At the PBE0-D3(BJ) on r2SCAN+rVV10 geometries level, the reaction B-O + H2O → B-OH + H-O of one molecule with one B-O bond in B/P co-doped amorphous silica (3 B and 2 P per 14 Si, Si28B6P4O75 supercell) (at one 1.36 Å bond selected for low product energy, attacked B coordinated by 3 O, leaving O by 1 B and 1 Si, B–O–Si angle 149°) (remark: the glass is a bond-switching model) shows a theoretical Γ-point band gap of the cell before the molecule is introduced of 7.81 eV, a theoretical cell bandgap at the Γ point with the molecule adjacent, prior to reaction of 7.59 eV, a theoretical transition-state band gap at Γ of 7.74 eV and a theoretical Γ-point electronic gap of the cell in the reaction's final state of 7.79 eV.
At the transition-state theory on optB88-vdW//r2SCAN+rVV10 level, Mo(C6H6)2 adsorbed on bare (0001) face of ruthenium (1.01 nm² periodic slab, gas held at 10 Pa) (remark: not checked against measurements; a structure isn't fully relaxed; crowded by its periodic images; the adsorbed molecule has a nearly broken bond) shows a log₁₀ of the equilibrium fractional surface coverage of the undissociated molecule at 250 °C, reactions excluded of 0.0.
At the ωB97M-V//r2SCAN+rVV10 level, AlMe3 adsorbed on hydroxylated anatase TiO2(001), with 4.7 terminal OH per nm² (associative (non-dissociative) adsorption at 0.78 nm⁻²) (remark: not checked against measurements; the real surface's reconstruction is left out; at best metastable, as a reacted form is lower in r2SCAN+rVV10) shows an Ead with ½ E(Al2Me6) as the gas-phase reference of -0.85 eV.
At the rev-vdW-DF2 level, OCHNCO adsorbed on Cu(111) (remark: this method missed its lab check) shows an adsorption energy ΔE_ads (exothermic negative) of -0.87 eV and a ΔE_form (ref. H2O(g), CH4(g), NH3(g), H2(g)) of 4.26 eV.
At the optB88-vdW//rev-vdW-DF2 level, CH2NH* -> CHNH* + H* on δ-Ni2Si(100) with Ni termination, in the b < a < c setting (remark: the same calculation in rev-vdW-DF2 missed its lab check) shows an activation energy from the adsorbed reactant of 0.54 eV and an apparent activation barrier, referenced to the gas-phase reactant of -0.95 eV.
According to r2SCAN + T-matrix and Boltzmann transport, substitutional F on the As site (F_As) in zinc-blende BAs (q = -1, spin 1/2, with off-center relaxation of F, defects at 1×10²⁶ m⁻³, phonon-electron scattering omitted) (remark: this method missed its lab check on dopants that give free carriers; leaves out scattering by the defect's spin or reorientation) has a κL (300 K, boundary MFP 20 nm) of 15.9 W m⁻¹ K⁻¹, a κL (300 K, boundary MFP 100 nm) of 34.4 W m⁻¹ K⁻¹ and a κL (300 K, boundary MFP 1000 nm) of 57.0 W m⁻¹ K⁻¹.
At the r2SCAN + a Boltzmann size-effect model level, MoP (P-6m2) ((11-20) single crystal, transport along [0001], fully diffuse surface scattering (p = 0)) (remark: not checked against measurements; its bulk resistivity comes from a calculation that missed its lab check) shows a 295 K resistivity of a square nanowire, 5 nm × 5 nm cross-section of 21.9 μΩ·cm, a 295 K resistivity of a square nanowire, 10 nm × 10 nm cross-section of 15.2 μΩ·cm and a 295 K resistivity of a square nanowire, 20 nm × 20 nm cross-section of 11.9 μΩ·cm.
At the r2SCAN+rVV10 with HSE06 band edges level, substitutional Pt on the B site (Pt_B) in h-BN shows a ZPL for capture of a valence-band hole (initial charge state -1) of 3.14 eV, a reorganisation energy λ for hole capture by a centre of charge -1 of 0.47 eV, a mean phonon energy Eph for capture of a hole by the -1 charge state of 103 meV, a lower bound on the electron–phonon coupling strength (Huang–Rhys S) for hole capture at defect charge -1 of 4.6, a classical energy barrier for hole capture by multiphonon emission at charge -1 of 3.78 eV and a free-to-bound emission linewidth at 300 K (hole capture in charge state -1) of 0.53 eV.
According to r2SCAN with spin–orbit coupling + Boltzmann transport with a constant mean free path, ScCu4Sn (F-43m) (r2SCAN-relaxed structure) (remark: not checked against measurements; the lattice has imaginary phonons at 295 K in one or more functionals) has a [ρ(B) − ρ(0)]/ρ(0) (orbital, B ⊥ J, mean of three axes, Bλ = 100 T nm) of 1.4 %, a [ρ(B) − ρ(0)]/ρ(0) (orbital, B ⊥ J, mean of three axes, Bλ = 1000 T nm) of 32 %, an orbital Δρ∥/ρ0 averaged over three axes at Bℓ = 100 T·nm of 0.80 % and an orbital Δρ∥/ρ0 averaged over three axes at Bℓ = 1000 T·nm of 14 %.
According to r2SCAN+rVV10, the reaction Zr-O + H2 → Zr-H + H-O of one molecule with one Zr-O bond in ZrO2 (amorphous) (for one representative 2.12 Å Zr–O bond, attacked Zr coordinated by 7 O, leaving O by 3 Zr, at 107° and 108° to the breaking bond) (remark: this method missed its lab check on reaction energies; a learned potential made the glass; other bonds change too; the search is unsure in glasses with a metal; the attacked bond doesn't fully break) has a reaction free energy (25 °C, 1 bar of each gas) of 2.14 eV, a reaction free energy (400 °C, 1 bar of each gas) of 2.66 eV and a reaction free energy (900 °C, 1 bar of each gas) of 3.37 eV.
At the r2SCAN ΔSCF level, the C-C pair (C_Al–C_Al) in corundum (Al2O3) (charge -2, atom: C with 1 C at 1.31 Å and 2 O at 1.32 to 1.42 Å, part of the defect) (remark: such values missed their lab check) shows an initial-state contribution to the C 1s core-level shift relative to substitutional C on the Al site in charge state +1 of -5.52 eV.
According to PBEsol, aluminum atoms randomly occupying molybdenum lattice sites in Mo (Im-3m) (concentration of 6.0 per 100 host sites) has an RMS atomic displacement from lattice sites of 0.03 Å and a largest principal strain against the perfect crystal at equal volume (in any cell, uncertain by up to 2 points) of 0.1 %.
At the RPBE ΔSCF on r2SCAN+rVV10 geometries level, a C atom (bonded to H, 2 C and Ru; one of 5 alike) of intact adsorbed (benzene)(1,3-cyclohexadiene)ruthenium on bare TiN(100) (coverage 0.86 per nm²) (remark: not checked against measurements; partly dissociated, with a bond stretched by over 18%) shows a core-level C 1s binding-energy shift (relative to C bonded to H, 2 C and Ru in gaseous Ru(C6H6)(chd), 1.43, 1.52 and 2.16 Å from its heavy neighbours, after adding the adsorbate-free surface's work function) of -2.02 eV.
According to r2SCAN-D4//PBE0-D3(BJ), the gas-phase reaction Ba(OtBu)2 → Ba(OH)(OtBu) + Me2C=CH2 (remark: not checked against measurements) has a ΔH_rxn at 298 K of 68.0 kJ mol⁻¹.
According to LDA, single-layer NbOBr2 with the NbOI2-type structure (at +4% strain along the halogen-bridged axis with the other axis held, in a form with no polar shift, on the polar form's lattice) (remark: not checked against measurements; it has no polar well) has an energy relative to the polar phase of 0.0 meV per 8-atom cell.
According to r2SCAN+rVV10, a wurtzite Al0.67Sc0.33N(0001) capacitor with Ti(0001) electrodes under short-circuit boundary conditions (8 cation planes thick, ordered alloy with zigzag chains of the rarer cation, hcp Ti strained to fit the film, single domain, at the interface that the polarization points away from) (remark: not checked against measurements; an electrode reconstructed; an interface reacted) has a number of contacts per unit area between film Sc and electrode Ti atoms of 21.7 per nm², a shortest Sc(film)–Ti(electrode) distance of 2.87 Å and an average length of interfacial contacts between Sc atoms of the film and Ti atoms of the electrode of 3.26 Å.
At the r2SCAN+rVV10 level, wurtzite Zn0.67Mg0.33O doped with Ce (2.08% of cation sites), charge-compensated by cation vacancies (2.08% of cation sites) (unstressed single-domain crystal, disorder represented by a single Zn30Mg16CeO48 quasirandom cell) (remark: not checked against measurements) shows a piezoelectric constant e33 of 1.56 C/m2, a piezoelectric constant e31 of -0.50 C/m2, a piezoelectric constant e15 of -0.35 C/m2 and a substrate-clamped piezoelectric coefficient (e31,f) of -1.32 C/m2.
According to r2SCAN+rVV10, 3-atom Pd cluster supported on α-cristobalite SiO2(101) with a single-silanol density of 4.9 nm⁻² (putative global minimum, unreacted with the surface) (remark: this method missed its lab check; rests on an intact structure that is metastable against reacting with the surface; this method wrongly makes the bulk metal magnetic) has an energy per metal atom referenced to the bulk phase of the metal of 2.46 eV.
According to r2SCAN+rVV10 with spin–orbit coupling, coplanar F_Se–V_Se defect pair in 2D 2H-WSe2 (free-standing monolayer) (remark: such values missed their lab check) has a trap level Et − Ev (1-/2-) of 1.96 eV, a trap depth Ec − Et (1-/2-) of -0.54 eV and a vacuum-referenced (-1/-2) charge transition level of -3.13 eV.
According to r2SCAN-D4/SMD//B3LYP-D4, Si–Ge bond cleavage in SiH2(OH)-Ge(GeH3)3 (a cluster model of SiGe) by OH⁻ in aqueous solution (3 additional explicit H₂O, etchant at 1 mol L⁻¹, associative reaction path) (remark: this method missed its lab check) has a ΔGRC relative to isolated reactants (T = 25 °C) of -15.9 kJ mol⁻¹, a ΔG‡(TS1) vs. separated reactants (Si–O formation, 25 °C) of 38.0 kJ mol⁻¹, a free energy of intermediate 1 (adduct) at 25 °C with respect to the separated reactants of 13.5 kJ mol⁻¹, a G(TS2) − G(separated reactants) for the Si–Ge bond-breaking step at 25 °C of 19.0 kJ mol⁻¹, a free energy of intermediate 2, with the bond cleaved and a new group on the centre, relative to the isolated reactants at 25 °C of -52.5 kJ mol⁻¹ and a TS3 free energy referenced to the free reactants (H transfer, 25 °C) of -33.6 kJ mol⁻¹.
At the ωB97M-V//r2SCAN+rVV10 level, the etch step *Hf + *OH + HF(g) + H2O(g) → *Hf-F + H2O(g) + H2O(g) (HF turning OH into H2O, with H2O as the proton's relay) on aminated monoclinic HfO2(001), with 3.8 bridging NH2 and 3.8 bridging OH per nm² (1.06 nm² cell) (remark: not checked against measurements; a barrierless path may exist; the surface is metastable, as it has a lower form) shows an activation energy from the adsorbed state of 0.22 eV and an apparent activation barrier relative to the separated reactants of -0.86 eV.
According to HSE06, an O vacancy near the interface of amorphous HfO2 on amorphous InGaZnO4 (1.4 Å into the amorphous InGaZnO4 from interface 1, at a site bonded to 1 Ga + 2 Zn, Fermi level at the VBM of amorphous InGaZnO4, against O2 molecules) (remark: one site in one model; includes a wider rearrangement of the stack; not converged with the cell's size; a lower structure may be missing; not checked against measurements) has a formation energy (q = +2) of -4.36 eV.
According to r2SCAN, YAl2Si2 (P-3m1) (r2SCAN structure) has an average Fermi velocity of 8.03 ×10⁵ m/s.
According to ωB97X-D3(BJ), gaseous i-Si4H10 (name: isotetrasilane) has a central Si partial charge (Hirshfeld) of 0.04 e, a Hirshfeld partial charge on the terminal hydrogen bound to the central silicon of -0.06 e and a Hirshfeld charge on each silyl ligand of 0.00 e.